gaseous InF2Br, name: bromodifluoroindium by ωB97X-D3(BJ) -> charge on the In atom from Hirshfeld population analysis (HPA) 0.82 e, per-atom F Hirshfeld charge -0.34 e, charge on the Br atom from Hirshfeld population analysis (HPA) -0.14 e
gaseous InMe(NEt2)⁺, singlet, cation of: (diethylamido)(methyl)indium by ωB97X-D3(BJ) -> charge on the In atom from Hirshfeld population analysis (HPA) 0.81 e, Hirshfeld fragment charge of the CH3 ligand 0.03 e, total Hirshfeld charge of the N(C2H5)2 fragment 0.16 e
gaseous InH(OH)⁻, singlet, anion of: hydrido(hydroxo)indium by ωB97X-D3(BJ) -> charge on the In atom from Hirshfeld population analysis (HPA) -0.22 e, Hirshfeld atomic charge of the terminal H on the In centre -0.31 e, OH group charge (Hirshfeld) -0.47 e
gaseous In(NCO)3⁺, doublet, cation of: tris(isocyanato)indium by ωB97X-D3(BJ) -> charge on the In atom from Hirshfeld population analysis (HPA) 1.03 e, least positive Hirshfeld charge on one isocyanato ligand -0.17 e, most positive Hirshfeld charge on one isocyanato ligand 0.31 e, Hirshfeld spin density on In 0.01, lowest Hirshfeld spin population on one isocyanato ligand 0.00, highest Hirshfeld spin population on one isocyanato ligand 0.98
gaseous InMe(NMe2), name: (dimethylamido)(methyl)indium by ωB97X-D3(BJ) -> charge on the In atom from Hirshfeld population analysis (HPA) 0.39 e, Hirshfeld fragment charge of the CH3 ligand -0.15 e, q$_{Hirshfeld}$(NMe2) -0.24 e, Hirshfeld spin density on In 0.71, Hirshfeld spin population on CH₃ 0.20, Hirshfeld spin population of the NMe2 group 0.09
gaseous InFBr2⁺, doublet, cation of: dibromofluoroindium by ωB97X-D3(BJ) -> charge on the In atom from Hirshfeld population analysis (HPA) 0.93 e, charge on the F atom from Hirshfeld population analysis (HPA) -0.25 e, per-atom Br Hirshfeld charge 0.16 e, Hirshfeld spin density on In 0.01, Hirshfeld spin density on F 0.00, unpaired spin population on each bromine from Hirshfeld analysis 0.50
gaseous InMe2(OPh), name: dimethyl(phenoxo)indium by ωB97X-D3(BJ) -> charge on the In atom from Hirshfeld population analysis (HPA) 0.67 e, Hirshfeld fragment charge per coordinated methyl group -0.14 e, Hirshfeld charge on the phenoxo ligand -0.39 e
gaseous InF(NH2)2, name: diamidofluoroindium by ωB97X-D3(BJ) -> charge on the In atom from Hirshfeld population analysis (HPA) 0.77 e, charge on the F atom from Hirshfeld population analysis (HPA) -0.39 e, Hirshfeld charge on each NH2 ligand -0.19 e
gaseous InClBr2⁻, doublet, anion of: dibromochloroindium by ωB97X-D3(BJ) -> charge on the In atom from Hirshfeld population analysis (HPA) 0.21 e, charge on the Cl atom from Hirshfeld population analysis (HPA) -0.41 e, per-atom Br Hirshfeld charge -0.40 e, Hirshfeld spin density on In 0.65, Hirshfeld spin density on Cl 0.10, unpaired spin population on each bromine from Hirshfeld analysis 0.12
gaseous In(OAc), name: (acetato)indium by ωB97X-D3(BJ) -> charge on the In atom from Hirshfeld population analysis (HPA) 0.41 e, Hirshfeld charge on the acetato ligand -0.41 e
gaseous In(CF3)2⁻, singlet, anion of: bis(trifluoromethyl)indium by ωB97X-D3(BJ) -> charge on the In atom from Hirshfeld population analysis (HPA) 0.00 e, Hirshfeld charge on each trifluoromethyl ligand -0.50 e
gaseous InMe(SH)⁺, singlet, cation of: methyl(sulfanyl)indium by ωB97X-D3(BJ) -> charge on the In atom from Hirshfeld population analysis (HPA) 0.90 e, Hirshfeld fragment charge of the CH3 ligand 0.06 e, Hirshfeld charge on the SH ligand 0.04 e